Calculated properties

formula, symmetry, case, measured, method, result
orthorhombic CuFePCl, "Pmm2, no. 25", -, -, PBE+D3(BJ), net moment 0.00 μB/atom
ZrRuN2, R-3m, -, -, PET-OMAD-S+D3(BJ) (machine-learned potential), volume 10.1 Å³/atom
cubic perovskite CsPbCl3, -, -, "bulk modulus = 20.5 GPa (cubic perovskite, single crystal, 323 K, adiabatic, Hill average from single-crystal elastic constants, ultrasonic pulse)", DFT-PBE, bulk modulus 22 GPa
monoclinic In2TeSe, "Cm, no. 8", "(001) biaxial strain, ε = -2.4%", -, PBE+D3(BJ), "energy relative to the unstrained cell 8.077 meV/atom; mean in-plane stress, positive in tension -1.715 GPa"